| compound | symmetry | system | functional | defect formation energy [eV] |
|---|---|---|---|---|
| In3Ga3P4As2 | Pmm2 | neutral P-on-As antisite (next to 4 In), 24-atom cell, from the pure elements | r²SCAN | -0.06 |
| TaMnB4 | P6/mmm | neutral B-on-Mn antisite, 48-atom cell, from the pure elements | GGA-PBEsol | 3.83 |